Computed values

Crystal, Case, Theory, Remark, non-dissociative adsorption energy (negative if bound) [eV]
clean Ru(101̄0) surface, "HfCl4 adsorbed on a full inhibitor layer of (dimethylamino)trimethylsilane (bound by SiMe3(NMe2) → SiC5H14N* + ½ H2; 2.2 per nm²), 0.92 nm² cell", optB88-vdW//r²SCAN+rVV10, not checked against measurements; it binds more strongly between the inhibitors; its electronic state is in doubt; r2SCAN+rVV10's magnetism here may be an artefact, -0.92
"hydroxylated monoclinic HfO2(-111), with 2.3 terminal OH and 2.3 bridging OH per nm²", "butanethiol adsorbed, 1.31 nm² cell", optB88-vdW//r²SCAN+rVV10, not checked against measurements, -1.25
bare W(110), "Mo(CO)6 adsorbed on a full inhibitor layer of (dimethylamino)dimethyl(octyl)silane (bound by SiMe2(nOct)(NMe2) → SiC11H26N* + CH3*; 1.3 per nm²), less one molecule per cell,, 1.48 nm² cell", r²SCAN+rVV10, not checked against measurements, -0.64
bare TiN(100), "tricarbonyl(trimethylenemethane)ruthenium adsorbed on a full inhibitor layer of trimethoxy(phenyl)silane (bound by SiPh(OMe)3 → SiC8H11O2* + CH3O*; 1.1 per nm²), less one molecule per cell,, 1.78 nm² cell", optB88-vdW//r²SCAN+rVV10, not checked against measurements; its electronic state is in doubt, -1.02
bare Cu(111), "(benzene)(1,3-cyclohexadiene)ruthenium adsorbed, 0.88 nm² cell", RPBE//r²SCAN+rVV10, not checked against measurements, 0.54
amorphous SiO₂ film surface with an areal OH density of 4.1/nm², "HfCl4 adsorbed on a full inhibitor layer of phenylphosphonic acid (bound by PhPO3H2 + OH* → PC6H6O3* + H2O; 3.4 per nm²), less one molecule per cell,, 1.45 nm² cell", r²SCAN+rVV10, not checked against measurements; one patch of a glass that a learned potential made; the slab has a lower form, -1.87
amorphous Si3N4 with 4.3 NH2 and 4.3 NH per nm², "tetrakis(dimethylamido)hafnium adsorbed on a full inhibitor layer of 1,2-ethanedithiol (bound by ethanedithiol + NH2* → C2H5S2* + NH3; 3.4 per nm²), 1.16 nm² cell", ωB97M-V//r²SCAN+rVV10, not checked against measurements; one patch of a glass that a learned potential made; the reference layer relaxed to a lower form; the slab has a lower form, -0.91